First-principles data

According to r²SCAN+D3(BJ), orthorhombic Zr2TiTe2 (space group Cmcm) has a mean distance from Ti to its 10 nearest neighbours of 3.110 Å.
According to r²SCAN+D3(BJ), orthorhombic ordered Zr0.5Ti2.5Te2 (space group Cmmm) has a mean distance from Ti to its 10 nearest neighbours of 2.981 Å.
According to HSE06, monoclinic HfTiRuPtSb2 (space group Cc) has a mean distance from Ti to its 10 nearest neighbours of 2.927 Å and a mean distance from Hf to its 10 nearest neighbours of 2.950 Å.